Calculated properties

HSE predicts that the Mg_{Si}–N_{O} pair in α-quartz SiO2 (P3_221) (lowest-energy structure taken separately for each charge) (remark: not checked against measurements) has a relaxation volume of the defect with charge 0 of -19.0 Å3.